Computed values

Q: What does PBEsol ΔSCF on r2SCAN geometries give for a Te-vacancy complex (Te_Si–Va_Si) in diamond cubic Si (charge -2, atom: Te with 6 Si at 2.86 Å, part of the defect) (remark: such values missed their lab check, which had only other elements; one k-point can split like atoms by about 0.3 eV)?
A: The core-level Te 3d binding-energy shift (relative to Te on Si's site at charge +2) is -1.88 eV.